Simulation summary

compound, symmetry, system, method, remark, result
"a single V adatom on Si(111), with one Cl on each top Si atom", -, -, PBEsol, "the same calculation in r2SCAN+rVV10 missed its lab check on metal adatoms; the adatom is metastable, as it's lower once it enters or rearranges the surface", ΔE_ads from the free atom (negative = exothermic) -3.972 eV
C, Fd-3m, "Cr on C's site, charge 0, spin 1, about Td symmetry, nucleus: C with 3 C at 1.50 to 1.51 Å and 1 Cr at 1.78 Å, 1.78 Å from the atom with the most spin, mean of 4 alike", HSE06, -, principal ¹³C hyperfine coupling constant of smallest magnitude -19.2 MHz; ¹³C hyperfine principal value A2 (intermediate in magnitude) -19.2 MHz; largest-magnitude principal value of the ¹³C hyperfine tensor -21.6 MHz; core-polarization contribution to the ¹³C isotropic hyperfine coupling constant 5.43 MHz
one H sitting in an O vacancy of amorphous In-Y oxide having In:Y = 5:1, -, -, HSE06, "a learned potential made the glass; not checked against measurements; leaves out levels buried in the valence band; some of its traps are shallow in r2SCAN, and may ionise in a larger cell", "std. dev. over sites of the occupied defect KS level, charge -1 0.28 eV"
"aqueous cleavage of the Si-O bond of Si-OH at a corner of the cube Si8O12, whose other corners bear H (a cluster model of SiO2) by HF2⁻", -, "associative pathway, 3 additional explicit waters, etchant concentration 1 mol/L", PBE0-D3(BJ)/SMD//B3LYP-D4, this method missed its lab check; the change with temperature is unreliable, base-10 logarithm of the per-bond Eyring rate in s⁻¹ at 80 °C and an etchant concentration of 1 mol L⁻¹ 2.0
theta-alumina, -, "N_O-N_O pair, charge +1, spin 1/2, on the O site with 3 Al at a mean 1.79 Å and the O site with 3 Al at a mean 1.79 Å, about C2h symmetry, nucleus: Al with 5 O at 1.85 to 2.00 Å and 1 N at 2.04 Å, 2.04 Å from the atom with the most spin, mean of 2 alike", PBEsol on HSE06 geometries, this charge is never the stable one, ²⁷Al nuclear quadrupole coupling constant (NQCC) 2.67 MHz; Voronoi spin population of the atom -0.002 electrons
Al(C₂H₅)₂Cl on Al-terminated D0₂₃-ZrAl₃(110), -, -, detailed balance with unit sticking on r2SCAN+rVV10//rev-vdW-DF2, "the same calculation in rev-vdW-DF2 missed its lab check on binding energies; some starts fell apart, so it may be short-lived", log10 k_des (s⁻¹) at 200 °C -0.4; log10 k_des (s⁻¹) at 300 °C 2.7; log10 k_des (s⁻¹) at 400 °C 4.9
amorphous phase of CaMgSi₂O₆, -, "reaction Ca-O + H2 → Ca-H + H-O of one molecule with one Ca-O bond, one representative 2.33 Å Ca–O bond, attacked Ca bonded to 8 O, leaving O bonded to 1 Si, 1 Mg and 2 Ca at 84°, 91° and 140° to the bond", r2SCAN on r2SCAN+rVV10 geometries, "barely checked against measurements; a learned potential made the glass; other bonds change too; probably about 0.2 eV too low, to judge by coupled cluster on molecules; the search is unsure in glasses with a metal; includes the molecule's move from another atom, where it may react more easily", activation energy relative to the molecule's lowest-energy state next to the bond 1.51 eV
reaction AlH(CH3)2* → Al(CH3)2* + H* on Al-terminated RuAl(100) precovered with 1.9 dmbd per nm², -, "1.61 nm² cell, dmbd: 2,3-dimethylbutadiene", r2SCAN+rVV10//rev-vdW-DF2, the same calculation in rev-vdW-DF2 missed its lab check on clean surfaces' barriers; the clean surface's cell may differ in width, "transition-state energy relative to that on the clean surface, both referenced to the gas phase 0.26 eV"
"atomic Rh on a single PtSe₂ sheet (1T polytype, isolated adatom)", -, -, transition-state theory on PBEsol with r2SCAN+rVV10's prefactor, the same calculation in r2SCAN+rVV10 missed its lab check on barriers, "surface-diffusion hop rate per path, lowest-barrier direction, 25 °C 1600 s⁻¹; surface-diffusion hop rate per path, lowest-barrier direction, 100 °C 130000 s⁻¹; surface-diffusion hop rate per path, lowest-barrier direction, 250 °C 1.8e+07 s⁻¹; surface-diffusion hop rate per path, lowest-barrier direction, 400 °C 2.9e+08 s⁻¹"
amorphous Ga-Zn mixed oxide with a molar Ga-to-Zn ratio of 1:2, -, "H atom (neighbours Ga at 1.67 Å (which has 4 O), Zn at 1.97 Å (3 O); nearest O at 2.65 and 2.73 Å) at an O vacancy holding one H (charge +1; as H on metal; the missing O was bonded to 1 Ga and 3 Zn; nearest metals Ga at 1.9 Å, Zn at 2.0 Å, Zn at 2.5 Å, Zn at 2.6 Å and Zn at 3.5 Å)", LAK on r2SCAN geometries, "such values missed their lab check, which had only other elements; a learned potential made the glass", NQCC C_Q for ²H 0.061 MHz; electric field gradient asymmetry parameter 0.12
beta-Ga2O3, C2/m, "Zn on Ga's site next to Zn on Ga's site, charge -1, spin 1/2, on the Ga site with 4 O at a mean 1.84 Å and the Ga site with 4 O at a mean 1.84 Å, about Cs symmetry, nucleus: Ga with 6 O at 1.95 to 2.02 Å, 3.46 Å from the atom with the most spin", PBEsol on HSE06 geometries, the isotropic part lacks core polarization, isotropic hf interaction constant a of ⁶⁹Ga -10.8 MHz; axial hyperfine coupling constant b of ⁶⁹Ga (with A∥ = a + 2b) 0.47 MHz
BN (boron nitride), F4̄3m, "Co_B center, q = -1, 3 unpaired spins", PBEsol (partly with r2SCAN force constants) + T-matrix, not checked against measurements; the defect's scattering is probably a little low; a charged defect's resonance can depend on the cell's size; leaves out scattering by the defect's spin or reorientation, lowest phonon scattering resonance frequency (sharp or broad) from phase-shift analysis 6.9 THz
fluorinated MgO(111) with 13.1 bridging F per nm² and 4.4 adsorbed HF per nm², -, 0.92 nm² surface cell, r2SCAN+rVV10, "a rebuilt layer, which a real surface needn't reach", "Q_Bader (mean, before modification) of surface Mg that ends up bonded to 1 added F 1.75 e; mean atoms-in-molecules (AIM) Bader charge after the modification for surface Mg having 1 added F in its coordination shell 1.75 e; ⟨d⟩ before modification (intact back bonds to F and O, surface Mg receiving 1 added F) 2.078 Å; average length of intact back bonds to F and O after modification, for surface Mg bonded to 1 added F 2.066 Å"
monoclinic zirconia, -, "Nb_Zr-Va_O pair, charge +2, spin 1/2, on the O site with 3 Zr at a mean 2.09 Å, about C1 symmetry, nucleus: Zr with 7 O at 2.05 to 2.28 Å, 3.4 Å from the atom with the most spin", r2SCAN on HSE06 geometries, not checked against measurements, CQ(⁹¹Zr) -30.5 MHz
reaction Cu(dmap)2* → Cu(dmap)* + dmap* on Al-terminated θ-CuAl2(001), -, dmap: 1-dimethylamino-2-propoxide, harmonic transition-state theory on r2SCAN+rVV10//rev-vdW-DF2, the same calculation in rev-vdW-DF2 missed its lab check on barriers, "log10 of the reverse rate constant in s⁻¹ at 300 °C, per site at unit coverages 0.2"
Pd(111) with one Pd atom 2.3 Å below the surface replaced by Sc, -, -, r2SCAN+rVV10 on rescaled rev-vdW-DF2 geometries, the same calculation in rev-vdW-DF2 missed its lab check on pure metals, formation energy of substitutional Sc on the Pd site (referenced to the elemental solids) -4.24 eV; energy change on moving the impurity to this site from an equivalent site 4.5 Å below the surface -0.31 eV